MoF5 adsorbed on the Mo(110) surface precovered with 7.1 × 10^14 CH3/cm², simulation cell of 1.12 nm² in the surface plane by optB88-vdW//rev-vdW-DF2 (remark: the same calculation in rev-vdW-DF2 missed its lab check on clean surfaces; the layer rearranges into a higher form than its reference, and a lower one may exist; an adsorbed state may be short-lived; it may split as it lands) => ΔE_ads relative to the clean surface (positive = weaker adsorption) 1.34 eV
clean (0001) surface of β-Si3N4, C atom (bonded to 3 H and C; C-C 1.53 Å) of intact adsorbed GaEt3, surface coverage 0.67 nm⁻² by PBEsol ΔSCF on r2SCAN+rVV10 geometries (remark: not checked against measurements; the surface is metastable, as it has a lower form; partly dissociated, with a bond stretched by over 18%; at best metastable, as a reacted form is lower) => ΔE_B(C 1s) relative to C bound to 3 H and C in the free Ga(C2H5)3 molecule 0.34 eV
Al (aluminum) (Fm-3m), random distribution of Mg on the Al sublattice, c = 5.8/100 per lattice site by DFT-PBEsol => DOS at E_F 0.40 states/(eV atom)
amorphous In-Ga-Zn oxide (In:Ga:Zn = 1:4:1), Zn atom (bonded to 5 O; 3.35 Å from the defect) at interstitial H (charge -1; as H on metal; nearest metals Ga at 1.6 Å, Ga at 1.6 Å, Ga at 2.5 Å, Ga at 3.1 Å and Ga at 3.3 Å) by HSE06 on r2SCAN geometries (remark: such values missed their lab check; a learned potential made the glass; usually not the lowest form at this charge; includes a lasting rearrangement of the glass; the sign means little, as η is near 1) => electric quadrupole interaction constant C_Q(⁶⁷Zn) -14.3 MHz
the reaction Zr(CH3)Br3* + H* → ZrBr3* + CH4* on Al-terminated D023-ZrAl3(110) by r2SCAN+rVV10//rev-vdW-DF2 (remark: the same calculation in rev-vdW-DF2 missed its lab check) => reaction barrier referenced to the separately adsorbed reactants 1.04 eV
PbZr0.5Ti0.5O3(001) slab in the tetragonal P4mm phase between two O-terminated IrO2(101) contacts held at equal potential, 11 cation planes thick, ending in (Zr,Ti)O2, ordered alloy, rutile IrO2 strained to fit the film, abrupt single-domain model, at the interface that the polarization points away from by r2SCAN+rVV10 (remark: not checked against measurements; the electrode is strained by up to 5.9%; an electrode reconstructed; the film reconstructed here) => number of contacts from film Ti to electrode O, normalized by interface area 3.1 per nm², shortest contact distance between film Ti and electrode O atoms 1.85 angstrom, mean contact distance between the film's titanium and the electrode's oxygen atoms 2.08 angstrom, number of contacts from film O to electrode Ir, normalized by interface area 8.4 per nm², shortest contact distance between film O and electrode Ir atoms 1.92 angstrom, mean contact distance between the film's oxygen and the electrode's iridium atoms 2.01 angstrom
gaseous PH(iPr), name: hydrido(isopropyl)phosphorus by G0W0@ωB97X-D3(BJ)//ωB97X-D3(BJ) (remark: not checked against measurements) => binding energy of occupied level 13, counted from the highest, with levels of like energy grouped 20.3 eV, binding energy of occupied level 14, counted from the highest, with levels of like energy grouped 20.7 eV, binding energy of occupied level 15, counted from the highest, with levels of like energy grouped 22.6 eV, binding energy of occupied level 16, counted from the highest, with levels of like energy grouped 25.3 eV
amorphous In-Ga-Zn-O (In:Ga:Zn = 10:1:1), In atom (bonded to 6 O; 2.63 Å from the defect) at interstitial H (charge -1; as a hydroxyl; nearest metals Zn at 2.5 Å, In at 2.6 Å, In at 2.8 Å, In at 2.9 Å and In at 3.3 Å) by LAK on r2SCAN geometries (remark: such values missed their lab check, which had only other elements; a learned potential made the glass; it may ionize in a larger cell; metals trap two of the electrons, and in HSE06 such forms are almost never as stable as charge +1; the sign means little, as η is near 1) => indium-115 quadrupolar coupling C_Q -325 MHz
dissociation of adsorbed SiI2CH3 into adsorbed SiICH3 and adsorbed I on the Si-terminated (021) surface of C49-TiSi2 (indexed with a < c < b) by harmonic transition-state theory on rev-vdW-DF2 (remark: this method missed its lab check on barriers; the surface itself rearranges) => log10 of the rate constant of the forward reaction in s⁻¹ at 200 °C 10.5, log10 of the rate constant of the forward reaction in s⁻¹ at 300 °C 10.9, log10 of the rate constant of the forward reaction in s⁻¹ at 400 °C 11.2, log10 k_b (s⁻¹ per site, unit coverages) at 300 °C 3.9
amorphous In-Zn-O with In:Zn = 5:1, O atom (neighbours In at 2.05 Å (which has 4 O), In at 2.07 Å (5 O), In at 2.11 Å (5 O); 2.75 Å from the defect) at an O vacancy (charge 0; the missing O was bonded to 3 In; nearest metals In at 1.9 Å, In at 2.5 Å, In at 2.5 Å, In at 3.1 Å and In at 3.3 Å), spectrum broadened by 1 eV, photon energies calibrated using the experimental ZnO peak by LAK with a full core hole on r2SCAN geometries (remark: such values missed their lab check; a learned potential made the glass; it may ionize in a larger cell) => O K-edge onset energy (σ = 0.25 Mb) 531.52 eV, O K-edge XAS intensity-weighted average energy (IWAE, 528–548 eV) 538.33 eV, E_peak (O K-edge XAS, peak 1 of 3) 532.9 eV, hν at the 2nd of 3 O K-edge absorption maxima 535.7 eV, photon energy at the 3rd of 3 O K-edge absorption maxima 538.8 eV
monoclinic hafnium oxide (P2_1/c), S_O-F_i associate, charge 0, spin 1/2, on the O site with 3 Hf at a mean 2.08 Å, about C1 symmetry, nucleus: Hf with 7 O at 2.10 to 2.25 Å and 1 S at 2.55 Å, 2.55 Å from the atom with the most spin by hybrid DFT (HSE06) (remark: this charge is never the stable one; the isotropic part lacks core polarization) => principal component of A(¹⁷⁷Hf) with the smallest absolute value -10.2 MHz, principal component of A(¹⁷⁷Hf) with the second-largest magnitude -11.5 MHz, largest-magnitude principal value of the ¹⁷⁷Hf hyperfine tensor -12.4 MHz
third intermediate in the aqueous cleavage of the Si-O bond of Si(OH)3-OAs(OH)2 (a cluster model of arsenic-doped oxide) by HF with HCl, 3 further explicit waters, etchant at 1 mol/L, its parts already together, associative path; at this point: adduct by B3LYP-D4/C-PCM => interatomic distance r(Si-O) for the bond to the departing group 1.851 angstrom, silicon–fluorine distance in the new bond 1.704 angstrom, ∠(new bond, bond to LG) 178 degrees